Simulation summary

Task: estimate the MACE-MPA-0 (machine-learned potential) result for NiB4 (R-3m).
Answer: Voigt–Reuss–Hill shear modulus 132.9 GPa, VRH-averaged elastic modulus E 333.2 GPa, elastic constant C$_{11}$ 359.1 GPa, elastic constant C$_{12}$ 118.7 GPa, elastic constant C$_{13}$ 161.8 GPa and elastic constant C$_{33}$ 448.7 GPa

Task: estimate the PBEsol result for antiperovskite Sr$_3$NSb.
Answer: Voigt–Reuss–Hill shear modulus 41.36 GPa, VRH-averaged elastic modulus E 97.42 GPa, elastic constant C$_{11}$ 111.1 GPa, elastic constant C$_{12}$ 20.02 GPa, elastic constant C$_{44}$ 38.80 GPa and isotropic Poisson ratio (VRH) 0.178

Task: estimate the PET-OMAD-S (machine-learned potential) result for Sc$_2$BiSbO$_8$ (Cmmm).
Answer: Voigt–Reuss–Hill shear modulus 80.07 GPa, VRH-averaged elastic modulus E 206.6 GPa, isotropic Poisson ratio (VRH) 0.290, polycrystalline longitudinal sound velocity 6.638 km/s, transverse wave speed c$_T$ in a polycrystalline solid 3.611 km/s and Debye temperature from elastic constants 518.7 K

Q: What does LDA give for Bi2S2Se (Immm)?
A: The Voigt–Reuss–Hill shear modulus is 14.02 GPa, the VRH-averaged elastic modulus E is 37.73 GPa, the isotropic Poisson ratio (VRH) is 0.345, the polycrystalline longitudinal sound velocity is 3.017 km/s and the transverse wave speed c$_T$ in a polycrystalline solid is 1.466 km/s.